Hf3MnN (Cmcm), j: 1.0, double counting: fixed, kelvin: 600 by r2SCAN+DMFT at 600 K with J = 1 eV and a fixed double counting → magnetic-ion contribution to the states at the poorer edge of the DMFT gap (0 if there is no gap or a wide band sets it) 0.00 %